r2SCAN with HSE06 band edges predicts that vanadium-site Cr in tetragonal scheelite bismuth vanadate (in the growth environment that most promotes this defect) (remark: further charges may be stable) has a defect formation energy with EF halfway between the VBM and CBM of 0.14 eV.
r2SCAN with HSE06 band edges predicts that Al-site Ti in θ-alumina (Wyckoff 4i, x = 0.34, y = 0, z = 0.18, growth conditions giving the defect its lowest formation energy) has a defect formation energy with EF halfway between the VBM and CBM of 0.13 eV.
r2SCAN with HSE06 band edges gives W-site Nb in wolframite-type magnesium tungstate (P2/c) (in the growth environment that most promotes this defect) a defect formation energy with EF halfway between the VBM and CBM of 0.55 eV.
r2SCAN with HSE06 band edges predicts that Ti-site Nb in TiCa4N4 (P-1) (in the growth environment that most promotes this defect) (remark: further charges may be stable) has a defect formation energy with EF halfway between the VBM and CBM of -0.94 eV.
r2SCAN with HSE06 band edges predicts that Bi-site Pb in VMgBiO5 (P21/c) (in the growth environment that most promotes this defect) has a defect formation energy with EF halfway between the VBM and CBM of 0.35 eV.
r2SCAN with HSE06 band edges predicts that Nb-site Ti in NbLaCa2O6 (R3) (in the growth environment that most promotes this defect) has a defect formation energy with EF halfway between the VBM and CBM of 0.30 eV.
r2SCAN with HSE06 band edges predicts that Ca-site Eu in clinopyroxene MgCaGe2O6 (in the growth environment that most promotes this defect) has a defect formation energy with EF halfway between the VBM and CBM of -0.43 eV.
r2SCAN with HSE06 band edges predicts that Al on Ti's site in Ti3Sn7O20 (Cmmm) (site 2a at 0 0 0, in the growth that favours it most) (remark: further charges may be stable) has a defect formation energy with EF halfway between the VBM and CBM of 0.59 eV.
r2SCAN with HSE06 band edges predicts that a La-on-Ba antisite in PtLa2BaO5 (P4/mbm) (in the growth environment that most promotes this defect) has a defect formation energy with EF halfway between the VBM and CBM of 1.87 eV.
r2SCAN with HSE06 band edges gives Hf-site Tb in Hf3GeO8 (I-42m) (Wyck. 2a, frac. coords. 0 0 0, most defect-favoring growth limit) a defect formation energy with EF halfway between the VBM and CBM of -0.57 eV.
r2SCAN with HSE06 band edges gives O-site Cl in CdMgO2 (Cm) (Wyck. 2a, frac. coords. 0.31 0 0.46, most defect-favoring growth limit) (remark: further charges may be stable) a defect formation energy with EF halfway between the VBM and CBM of -0.32 eV.
r2SCAN with HSE06 band edges predicts that Co on Zn's site in SrZn2O3 (Immm) (in the growth that favours it most) (remark: further charges may be stable) has a defect formation energy with EF halfway between the VBM and CBM of 0.10 eV.
r2SCAN with HSE06 band edges gives Al on Ge's site in ilmenite-type MgGeO3 (R-3) (in the growth that favours it most) (remark: further charges may be stable) a defect formation energy with EF halfway between the VBM and CBM of 0.63 eV.
r2SCAN+rVV10 with HSE06 band edges gives interstitial O in Ba2OTe (P4/nmm) (in the growth that favours it most) (remark: further charges may be stable) a defect formation energy with EF halfway between the VBM and CBM of 1.41 eV.
r2SCAN with HSE06 band edges predicts that vanadium-site Cr in V3LaO9 (P21/m) (Wyckoff position 4f (0.44, 0.57, 0.3), growth conditions most favorable for the defect) has a defect formation energy with EF halfway between the VBM and CBM of 1.40 eV.
r2SCAN with HSE06 band edges predicts that vanadium-site Mo in V2Te2O9 (P21/c) (lattice site 4e (-0.0, 0.25, 0.04), growth environment where the defect forms most readily) (remark: further charges may be stable) has a defect formation energy with EF halfway between the VBM and CBM of -0.59 eV.